compound & theory & remark & result \\
\hline
gas-phase reaction GeCl3Br → GeCl3 + Br & a collision-limit estimate on ωB97M-V//PBE0-D3(BJ) & not checked against measurements & log10 of an upper bound on the high-pressure rate constant in s⁻¹ (200 °C) -15.9; log10 of an upper bound on the high-pressure rate constant in s⁻¹ (300 °C) -10.1; log10 of an upper bound on the high-pressure rate constant in s⁻¹ (400 °C) -6.1 \\
the gas-phase dissociation BHI2⁺ (rearranged) → BHI + I⁺ & ωB97M-V//ωB97X-D3(BJ) & not checked against measurements & dissociation energy at 0 K 4.40 eV \\